Formula; Symmetry; System; Functional; Mean Fermi velocity vF [×10⁵ m/s]
In4 Pd2 Y5; Pbam; crystal structure from r2SCAN, cell edges c, a, b in order of increasing length; HSE06; 4.61
Ba3 Ge16 Rh4; I4/mmm; cell and coordinates from the r²SCAN meta-GGA; HSE06; 5.04